Computed values

ωB97M-V//r2SCAN+rVV10 with a CCSD(T) cluster correction predicts that the reaction OH* + EtSH → SEt* + H2O (surface group's replacement) on amorphous SiO₂ surface with an OH density of 4.1 nm⁻² (A = 1.45 nm² per surface cell) (remark: not checked against measurements; one patch of a glass that a learned potential made) has an adsorption energy before reaction, E(adsorbed) − E(separated) of -0.74 eV, an energy of the separated products relative to the separated reactants of 0.71 eV, a product-complex energy relative to the separated reactants (products adsorbed, not yet desorbed) of 0.32 eV and a desorption energy E_des (gaseous product) of 0.40 eV.